Al(IO3)3 [P63] was studied in r²SCAN, where its electronic dielectric permittivity εel (r2SCAN meta-GGA) equals 3.77.

Tl5Tm2Bi3Te10 [C2/m] was studied in r²SCAN, where its electronic dielectric permittivity εel (r2SCAN meta-GGA) equals 13.16.